Formula	Symmetry	System	Method	Result	experiment
NaCaSbF6	P3	-	r²SCAN	volumetric mass density 4.29 g/cm^3; cohesive energy 4.39 eV atom⁻¹	-
Ru2Ir7C	P3m1	-	r²SCAN	volumetric mass density 19.56 g/cm^3; energy relative to competing phases 125 meV per atom; cohesive energy 6.92 eV atom⁻¹; D(EF) 0.82 per eV per atom	-
HfTaSe	P4/nmm	-	r2SCAN+rVV10	volumetric mass density 12.21 g/cm^3; energy relative to competing phases 44 meV per atom; cohesive energy 6.78 eV atom⁻¹; D(EF) 0.62 per eV per atom	-
Ga2AlSb3	Imm2	-	r²SCAN	volumetric mass density 5.07 g/cm^3; energy relative to competing phases 3 meV per atom; cohesive energy 3.06 eV atom⁻¹	-
NiTiS2	P-4m2, #115	-	r²SCAN	volumetric mass density 3.59 g/cm^3; cohesive energy 4.92 eV atom⁻¹	-
Cs2BrClF2	R-3m, #166	-	r²SCAN	volumetric mass density 3.31 g/cm^3; energy relative to competing phases 0 meV per atom; cohesive energy 2.97 eV atom⁻¹	-
NaCoZnH6	P3m1, #156	-	r²SCAN	volumetric mass density 2.43 g/cm^3; cohesive energy 2.48 eV atom⁻¹	-
SrSn2P2	R-3m	-	r²SCAN	volumetric mass density 4.90 g/cm^3; D(EF) 0.02 per eV per atom	-
Rh3Se8	R-3, #148	-	r²SCAN	volumetric mass density 7.16 g/cm^3; energy relative to competing phases -34 meV per atom; cohesive energy 3.78 eV atom⁻¹; D(EF) 0.27 per eV per atom	-
Mn2SnAs2	P-3m1, #164	-	r2SCAN+rVV10	volumetric mass density 5.82 g/cm^3; cohesive energy 3.53 eV atom⁻¹	-
NbOI2	Pmn21, #31	-	r2SCAN+D4	volumetric mass density 5.44 g/cm^3; energy relative to competing phases -38 meV per atom	-
CsCuHfS3	Cmcm, #63	-	r²SCAN	volumetric mass density 5.48 g/cm^3; energy relative to competing phases -87 meV per atom; cohesive energy 4.79 eV atom⁻¹	-
HfNI	Pmmn, #59	-	r2SCAN+rVV10	volumetric mass density 7.45 g/cm^3; energy relative to competing phases -118 meV per atom; cohesive energy 5.99 eV atom⁻¹	-
SrCaCu4Si4	P4/mmm, #123	-	r²SCAN	volumetric mass density 4.93 g/cm^3; energy relative to competing phases 11 meV per atom; cohesive energy 4.21 eV atom⁻¹; D(EF) 0.29 per eV per atom	-
Ag4PbSI4	P63mc, #186	-	r²SCAN	volumetric mass density 5.77 g/cm^3; energy relative to competing phases 33 meV per atom; cohesive energy 2.58 eV atom⁻¹	-
Cs2ZnH4	Pnma, #62	-	r2SCAN+rVV10	volumetric mass density 3.87 g/cm^3; energy relative to competing phases -48 meV per atom; cohesive energy 2.16 eV atom⁻¹	-
CeRu3Si2	P6/mmm, #191	-	r²SCAN	volumetric mass density 8.50 g/cm^3; energy relative to competing phases 94 meV per atom; cohesive energy 6.06 eV atom⁻¹; D(EF) 0.73 per eV per atom	-
β-NaLiSO4	P31c, #159	-	r²SCAN	volumetric mass density 2.55 g/cm^3; energy relative to competing phases -3 meV per atom; cohesive energy 4.43 eV atom⁻¹	density 2.54 g/cm³ (hexagonal)
AgHg2SbI2	I-42d, #122	-	r²SCAN	volumetric mass density 6.57 g/cm^3; energy relative to competing phases 17 meV per atom; cohesive energy 1.69 eV atom⁻¹	-
TaO2I	Cmcm, #63	-	r2SCAN+rVV10	volumetric mass density 6.79 g/cm^3; energy relative to competing phases 56 meV per atom; cohesive energy 6.19 eV atom⁻¹	-
ordered Ta0.5Nb2.5Te2	Cmmm, #65	-	r2SCAN+rVV10	volumetric mass density 8.52 g/cm^3; energy relative to competing phases 13 meV per atom; cohesive energy 5.63 eV atom⁻¹; D(EF) 0.50 per eV per atom	-
PbBi2O4	C2/c, #15	-	GGA-PBE	volumetric mass density 7.92 g/cm^3; energy relative to competing phases 12 meV per atom; cohesive energy 4.08 eV atom⁻¹	-
CsY4Se5	R-3m, #166	no spin	r2SCAN+rVV10	volumetric mass density 5.50 g/cm^3; cohesive energy 5.21 eV atom⁻¹; D(EF) 0.403 per eV per atom	-
BaAg2SnGe	I4mm, #107	-	LDA	volumetric mass density 7.80 g/cm^3; D(EF) 0.35 per eV per atom	-
Na6As2S7	R3	-	r²SCAN	volumetric mass density 2.48 g/cm^3; energy relative to competing phases 18 meV per atom; cohesive energy 3.14 eV atom⁻¹	-
Ti2InN MAX phase	-	-	r²SCAN	volumetric mass density 6.47 g/cm^3; energy relative to competing phases -53 meV per atom; D(EF) 0.56 per eV per atom	density 6.54 g/cm³ (hexagonal, X-ray density)
NbGeSb	P4/nmm	-	GGA-PBEsol	volumetric mass density 8.51 g/cm^3; D(EF) 0.26 per eV per atom	-
cubic perovskite SrPdH3	-	-	r²SCAN	volumetric mass density 5.86 g/cm^3; energy relative to competing phases -53 meV per atom; cohesive energy 3.16 eV atom⁻¹; D(EF) 0.13 per eV per atom	-
SnWO4	P21/c, #14	-	r²SCAN	volumetric mass density 6.94 g/cm^3; energy relative to competing phases 26 meV per atom; cohesive energy 5.76 eV atom⁻¹	-
MgZn(OH)4	P2/m, #10	-	r2SCAN+rVV10	volumetric mass density 3.34 g/cm^3; energy relative to competing phases 8 meV per atom; cohesive energy 4.01 eV atom⁻¹	-
Pt3HgIn2	P6/mmm, #191	-	r2SCAN+rVV10	volumetric mass density 13.84 g/cm^3; energy relative to competing phases 68 meV per atom; cohesive energy 4.48 eV atom⁻¹; D(EF) 0.34 per eV per atom	-
Th3NiGa2Al3	P-62m	-	r²SCAN	volumetric mass density 8.40 g/cm^3; energy relative to competing phases 45 meV per atom; cohesive energy 4.91 eV atom⁻¹; D(EF) 0.55 per eV per atom	-